Computed values

When the Σ13 (111) twist grain boundary in fcc Al is calculated with LAK + Landauer transport (remark: the same calculation in r2SCAN missed its lab check), the specific resistance is 0.314 fΩ m², the mean electron reflection probability is 30.1 % and the Landauer conductance per area is 0.9581 ×10¹⁵ S/m². We ran r2SCAN + Landauer transport on bcc-W(110)/F/bcc-W(110) with an interfacial F areal density of 12.3 nm⁻² (listed from the bottom up, close-packed rows parallel) (remark: this method missed its lab check on sharp joins of pure metals; an idealized interface) and found that its specific resistance is 3.13 fΩ m², its mean electron reflection probability is 71.5 % and its Landauer conductance per area is 0.2284 ×10¹⁵ S/m². We ran PBEsol + Landauer transport on the fcc Rh(111)/Si (12.4 atoms/nm²)/fcc Rh(111) interface (listed from the bottom up, close-packed rows parallel, the two leads twinned) (remark: the same calculation in r2SCAN missed its lab check on sharp joins of pure metals; an idealized interface; a lower structure may exist) and found that its specific resistance is 0.702 fΩ m², its mean electron reflection probability is 60.3 % and its Landauer conductance per area is 0.8593 ×10¹⁵ S/m². When the Σ11 (113)[1-10] symmetric tilt grain boundary in bcc Mo is calculated with LAK + Landauer transport (remark: the same calculation in r2SCAN missed its lab check), the specific resistance is 0.909 fΩ m², the mean electron reflection probability is 51.7 % and the Landauer conductance per area is 0.5685 ×10¹⁵ S/m². We ran PBEsol + spin-orbit coupling + Landauer transport on the Ir2Si-terminated MnP-type IrSi(101) / 2.4 O atoms per nm² / Ir2Si-terminated MnP-type IrSi(101) junction (listed from the bottom up, close-packed rows parallel, the two leads aligned) (remark: the same calculation in r2SCAN missed its lab check on sharp joins of pure metals; an idealized interface; may not be converged) and found that its specific resistance is 6.19 fΩ m², its mean electron reflection probability is 60.5 % and its Landauer conductance per area is 0.09778 ×10¹⁵ S/m². We ran LAK + Landauer transport on the fcc Ir(111)/Ta-terminated NaCl-type TaN(111) (11 atomic layers)/fcc Ir(111) stack (listed from the bottom up, matched at 4:3:4 surface cells, strained by up to 0.7%, each crystal's close-packed rows turned from the last one's by 30° then 30°, the two leads twinned) (remark: the same calculation in r2SCAN missed its lab check on sharp joins of pure metals; an idealized interface) and found that its specific resistance is 1.83 fΩ m², its mean electron reflection probability is 77.2 % and its Landauer conductance per area is 0.4226 ×10¹⁵ S/m². We ran LAK + Landauer transport on the antiphase boundary on (0 0 1) with displacement vector 1/2[1 0 0] in fluorite CoSi2 (remark: the same calculation in r2SCAN missed its lab check on pure metals' clean boundaries) and found that its specific resistance is 1.33 fΩ m², its mean electron reflection probability is 50.9 % and its Landauer conductance per area is 0.3828 ×10¹⁵ S/m². We ran r2SCAN + Landauer transport on the N-terminated rock-salt TaN(111) / fcc Cu(111) junction (listed from the bottom up, matched at 9:13 surface cells, strained by up to 1.2%, each crystal's close-packed rows turned from the last one's by 14°) (remark: this method missed its lab check on sharp joins of pure metals; an idealized interface) and found that its specific resistance is 2.51 fΩ m², its mean electron reflection probability (incident from the lower TaN) is 81.8 %, its mean electron reflection probability (incident from the upper Cu) is 72.3 % and its Landauer conductance per area is 0.3075 ×10¹⁵ S/m².